DFT results

We ran DFT-r2SCAN on SrNb6Sn6 (#191) and found that its permittivity at 633 nm (ε1) is 3.5 and its permittivity at 633 nm (ε2) is 18.

We ran DFT-r2SCAN on YCuZn (#12) and found that its elastic constant (C46) is 13.9 GPa.